According to r2SCAN, Cd2ZnSeTe2 (P3m1) has a calculated electronic band gap of 0.89 eV.
At the PBEsol level, a Ge atom occupying an As lattice site in LiBeAs (P4/nmm) (1-in-8 replacement) (remark: doubtful) shows a substitution energy E_sub of 1.15 eV.
At the PBE+U level, the (100) surface of TiO2(B) (C2/m) (17.5 Å film) (remark: doubtful: it includes the strain energy of another functional's geometry) shows a surface energy σ of 1.33 J m⁻². Measurements on TiO2 (rutile, P42/mnm) find a mean surface energy of 2.2 J/m² (surface enthalpy).
According to SevenNet-0 (machine-learned potential), neutral P on the Li site in NaLiAsPN4 (I-4) (32-atom cell, chemical potentials of the pure elements) has an energy of formation of 3.70 eV.
At the r2SCAN level, a neutral Te self-interstitial in alpha-manganese monotelluride (supercell of 36 atoms, under manganese-rich conditions) (remark: doubtful: it includes the strain energy of another functional's geometry) shows an energy of formation of 5.21 eV.
According to PBEsol, a neutral missing O atom (next to 2 Si) in GeSiN2O (Cm) (30-atom cell, chemical potentials of the pure elements) has an energy of formation of 5.71 eV.
According to PBEsol, a Si atom occupying a Sb lattice site (next to 3 Al and 1 In) in ordered In0.8Al0.2P0.6Sb0.4 (Cm) (1-in-6 replacement) has a substitution energy E_sub of 0.97 eV.
At the PBE level, TiMo3CN (Imm2) (remark: doubtful: it includes the strain energy of another functional's geometry) shows a ΔEf of -0.48 eV per atom.
At the PBEsol level, Sc3In2GaN6 (C2/m) shows an average volume per atom of 11.3 A^3/atom.
According to PET-MAD-S 1.6 (machine-learned potential), the (11-20) facet of Si3CGe2 (P3m1) (film thickness 3.6 Å) has a surface energy σ of 0.64 J m⁻².
At the PBE+D3(BJ) level, a two-dimensional (2D) nanosheet of NbWS3Se (Cm) (2 monolayers) shows an average DOS within approximately ±0.2 eV of the Fermi level of 0.474 states/eV per atom.
According to PET-OMat-S (machine-learned potential), a neutral Fe vacancy in bcc Fe (Im-3m) (32-atom cell, from the pure elements) has an energy of formation of 2.24 eV. In experiments on Fe (Im-3m), the vacancy formation energy is 154 kJ/mol.